Calculated properties

Crystal; Case; Functional; Remark; Result
pristine surface of amorphous InGaZnO4; Mo atom (bonded to 6 F, and to O of the surface) of intact adsorbed MoF6, areal coverage of 0.86 per square nanometer; r2SCAN on r2SCAN+rVV10 geometries; "one small patch, and a learned potential made the glass; partly dissociated, with a bond stretched by over 18%; a bond of the surface opens; less sure, as electrons probably drifted into a level that the hole pulls down"; "final-state partial charge on Mo from Bader analysis, including the charge of the core hole 2.73 e; extra electrons in the adsorbate's Bader volumes with the core hole relative to the ground state (overestimate of charge transfer) 0.75"
In-Ga-Zn oxide (amorphous, 4:2:3 metal atomic ratio); "O atom (bonded to 4 In; 3.99 Å from the defect) at an O vacancy holding one H (charge -1; as H on metal; the missing O was bonded to 2 In and 1 Ga; nearest metals In at 1.9 Å, In at 2.1 Å, Ga at 2.9 Å, In at 3.1 Å and Ga at 3.2 Å)"; r2SCAN; "such values missed their lab check; a learned potential made the glass; it may ionize in a larger cell; metals trap two of the electrons, and in HSE06 such forms are almost never as stable as charge +1; includes a lasting rearrangement of the glass"; "nuclear quadrupole coupling constant C_Q of ¹⁷O -1.44 MHz; electric field gradient asymmetry parameter 0.56"
SiHCl3 adsorbed on the fluorinated m-ZrO2(-111) surface with a surface F density of 18.0 nm⁻²; molecularly adsorbed at 0.75 per nm²; RPBE-D3//r2SCAN+rVV10; "not checked against measurements; the surface is metastable, as it has a lower form"; E_ads (negative for stable adsorption) -0.32 eV
N2 adsorbed on Mo(110) with a precoverage of 12.5 NH nm⁻²; supercell area of 1.12 nm²; r2SCAN+rVV10//rev-vdW-DF2; the same calculation in rev-vdW-DF2 missed its lab check on clean surfaces; "adsorption energy (negative values indicate binding) -0.63 eV; shift in adsorption energy vs. the clean surface (positive if weaker) 1.17 eV"
Si-I; substitutional Zn impurity (ZnSi), charge 0, spin 1, about C3v symmetry, nucleus: Zn with 4 Si at 2.34 to 2.45 Å, part of the defect and with the most spin; PBEsol on HSE06 geometries; "the ground state is unsure; sensitive to the k-mesh; the isotropic part lacks core polarization"; "isotropic hyperfine coupling constant of ⁶⁷Zn -4.49 MHz; axial component (A∥ − A_iso)/2 of the ⁶⁷Zn hyperfine tensor -3.58 MHz"
aqueous cleavage of the Ge-H bond of GeH(GeH3)2-H (a cluster model of germanium) by HF with HCl; reactants plus 3 explicit H2O, preformed etchant complex conc. 1 M, direct non-adduct route; PBE0-D3(BJ)/SMD//B3LYP-D4; "this method missed its lab check; ωB97M-V's barriers for Ge and SiGe are far above those from measured etch rates"; "Gibbs free energy barrier at 25 °C (largest rise from the reactants or any preceding minimum) 118.0 kJ mol⁻¹; lg(k/s⁻¹) per bond from Eyring theory at 25 °C and c(preassociated etchant) = 1 mol/L -7.9"
elementary step cyclo[C(C(CH2)2)CH(O)CHC(C)CHCH]* -> cyclo[C(C(CH)(CH2))CH(O)CHC(C)CHCH]* + H* on the Ru(0001) surface; -; harmonic transition-state theory on r2SCAN+rVV10//rev-vdW-DF2; the same calculation in rev-vdW-DF2 missed its lab check on barriers; "log10(kf/s⁻¹) at 200 °C 4.5; log10(kf/s⁻¹) at 300 °C 6.1; log10(kf/s⁻¹) at 400 °C 7.2; log10 of the backward rate constant in site⁻¹ s⁻¹ at 300 °C and unit coverages 6.5"
pristine copper (111) substrate; "Cl atom (in Cl3MoO; bonded to Mo, and to Cu of the surface) of reacted MoOCl4 (split into Cl3MoO (on Cu) and Cl (on Cu)), areal coverage of 1.14 per square nanometer"; RPBE ΔSCF on r2SCAN+rVV10 geometries; "its lab check passed, but had no case like this; other products may be lower"; Cl 2p3/2 core-electron binding energy (CEBE) from EF on a scale anchored to one measured line 198.42 eV